Crystal  Case  Functional  Remark  Result
reaction AlH3(N(CH3)3)* → AlH2(N(CH3)3)* + H* on Al-terminated γ-TiAl(110) precovered with 6.6 I per nm²  1.37 nm² cell  rev-vdW-DF2  this method missed its lab check on clean surfaces' barriers; the layer rearranges into a higher form than its reference, and a lower one may exist; it may split as it lands; the surface itself rearranges; may include a further rebuilding of the surface; no saddle was found on the path  energy of the proposed path's top above the adsorbed reactant 0.04 eV
RhCl(CO)2* dissociation to Rh(CO)2* + Cl* on Si/Rh(211) with 3.7 Si atoms/nm²  1.07 nm² cell  RPBE//rev-vdW-DF2  a bond is so stretched that an adsorbate may be little more than its pieces; a ligand is bound by another atom than usual; an adsorbed state may be short-lived; it may split as it lands; no saddle, as the path falls straight to the products  energy of the proposed path's top above the adsorbed reactant 0.06 eV
reaction Ni(iPr-amd)* → Ni* + iPr-amd* on Al-terminated NiAl(100)  iPr-amd: N,N'-diisopropylacetamidinate  r2SCAN+rVV10//rev-vdW-DF2  the same calculation in rev-vdW-DF2 missed its lab check; no saddle was found on the path  energy of the proposed path's top above the adsorbed reactant 0.85 eV
decomposition of adsorbed Ni(CO)3 to adsorbed Ni(CO)2 and adsorbed CO on the Ni(111) surface  -  r2SCAN+rVV10//rev-vdW-DF2  the same calculation in rev-vdW-DF2 missed its lab check; no saddle was found on the path; the top lies below the separated reactants or products  energy of the proposed path's top above the adsorbed reactant 0.00 eV
Ir(100): cyclo[CH(O)CH2CH2CHCHCH2CH2CH]* → cyclo[CCH(O)CH2CH2CHCHCH2CH2]* + H*  -  RPBE//rev-vdW-DF2  no saddle was found on the path  energy of the proposed path's top above the adsorbed reactant 0.03 eV
chlorine loss from adsorbed SiCl2N(CH3)2 (SiCl2N(CH3)2* → SiClN(CH3)2* + Cl*) on the Mo/Si-terminated (110) slab of tetragonal MoSi2  -  optB88-vdW//rev-vdW-DF2  the same calculation in rev-vdW-DF2 missed its lab check; no saddle was found on the path  energy of the proposed path's top above the adsorbed reactant 0.15 eV
SiH2I* → SiH2* + I* on Si/Ti-terminated Ti5Si3(0001)  -  optB88-vdW//rev-vdW-DF2  the same calculation in rev-vdW-DF2 missed its lab check; the program warned about an electronic state; a lower path, on which other bonds change too, may exist; a much lower path may exist; no saddle was found on the path  energy of the proposed path's top above the adsorbed reactant 1.13 eV
reaction Cu(iPr-amd)* → Cu* + iPr-amd* on Al-terminated θ-CuAl2(001) precovered with 0.5 iPr-amd per nm²  1.83 nm² cell, iPr-amd: N,N'-diisopropylacetamidinate  rev-vdW-DF2  this method missed its lab check on clean surfaces' barriers; the surface itself rearranges; the barrier may be far too high, as the top wasn't joined to the reactant; no saddle, as the path falls straight to the products  energy of the proposed path's top above the adsorbed reactant 0.39 eV; energy of the proposed path's top relative to the gas-phase reactant -3.89 eV
reaction SiH4* → SiH3* + H* on Si-terminated MnP-type RhSi(011) (axes b < a < c) precovered with 4.4 PF3 per nm²  1.58 nm² cell  RPBE//rev-vdW-DF2  an adsorbed state may be short-lived; it may split as it lands; no saddle was found on the path; the reactant is unbound in this method, so this means little  energy of the proposed path's top above the adsorbed reactant 0.52 eV
SiH3I* → SiH3* + I* on Si-terminated HfSi(210) (b < c < a)  -  rev-vdW-DF2  this method missed its lab check; it probably has a faster way to split; no saddle was found on the path  energy of the proposed path's top above the adsorbed reactant 0.00 eV; energy of the proposed path's top relative to the gas-phase reactant -1.96 eV
surface reaction MoOF4_ads → MoOF3_ads + F_ads on single-crystal Mo(321)  -  r2SCAN+rVV10//rev-vdW-DF2  the same calculation in rev-vdW-DF2 missed its lab check; it probably has a faster way to split; no saddle, as the path falls straight to the products; further bonds break past the saddle; the top lies below the separated reactants or products  energy of the proposed path's top above the adsorbed reactant -0.07 eV; energy of the proposed path's top relative to the gas-phase reactant -5.16 eV
reaction Al(CH3CH(CH2)CH3)(MeCp)* → Al(CH3CH(CH2)CH3)* + (MeCp)* on Al-terminated D023-ZrAl3(110)  -  r2SCAN+rVV10//rev-vdW-DF2  the same calculation in rev-vdW-DF2 missed its lab check; no saddle, as the path falls straight to the products; the top lies below the separated reactants or products  energy of the proposed path's top above the adsorbed reactant -0.10 eV
SiH3Cl* → SiH3* + Cl* on Si-terminated CoSi2(111) with 3.4 EtCp nm⁻² preadsorbed  1.49 nm² cell  rev-vdW-DF2  this method missed its lab check on clean surfaces' barriers; the layer has a lower arrangement that the search missed; no saddle, and the path may rise further  energy of the proposed path's top above the adsorbed reactant 2.18 eV; energy of the proposed path's top relative to the gas-phase reactant 1.84 eV
cleavage of the Pt(CH3)2–cod bond of adsorbed Pt(CH3)2(cod) on the (111) surface of Pt  cod: 1,5-cyclooctadiene  optB88-vdW//rev-vdW-DF2  the same calculation in rev-vdW-DF2 missed its lab check; it probably has a faster way to split; no saddle, and the path may rise further  energy of the proposed path's top above the adsorbed reactant 0.24 eV; energy of the proposed path's top relative to the gas-phase reactant -1.95 eV
O2 dissociation (O2* → 2 O*) on Ru(0001) with 5.9 preadsorbed CO per nm²  1.02 nm² cell  optB88-vdW//rev-vdW-DF2  the same calculation in rev-vdW-DF2 missed its lab check on clean surfaces' barriers; an adsorbed state may be short-lived; no saddle, as the path falls straight to the products  energy of the proposed path's top above the adsorbed reactant 0.07 eV
reaction Sc(MeCp)3* → Sc(MeCp)2* + (MeCp)* on Al/Sc-terminated Al3Sc(111) precovered with 6.9 H per nm²  2.03 nm² cell  r2SCAN+rVV10//rev-vdW-DF2  the same calculation in rev-vdW-DF2 missed its lab check on clean surfaces' barriers; the surface itself rearranges; the barrier may be too high, as the path starts above the reactants' lowest state; the search may have missed a lower arrangement of the layer; no saddle was found on the path  energy of the proposed path's top above the adsorbed reactant 0.52 eV